Simulation summary

Calculations on CaBiO2Cl (P21/m) with SevenNet-l3i5+D3(BJ) (machine-learned potential) yield a volume of 19.7 Å³ per atom.